Calculated properties

Q: What does LAK give for orthorhombic Nb2O5 [Pmmn]?
A: The theoretical smallest direct gap is 3.442 eV.
In experiments on Nb2O5 (orthorhombic, Pbam), the band gap is 3.5 eV.

Task: estimate the rVV10 result for rhombohedral AlB2N3 [R32].
Answer: mean electron mass 0.82 m_e